A substitutional bismuth impurity at the tellurium site in mercury beryllium telluride Hg2BeTe3 (No. 36) was studied in the study of a defect (r²SCAN+rVV10, against HSE06's band edges), where its defect formation energy E_f (E_F at midgap, most favorable chemical potentials) equals 1.18 eV and its defect formation energy at mid-gap on the lowest-energy site under the most favorable growth conditions equals 1.18 eV.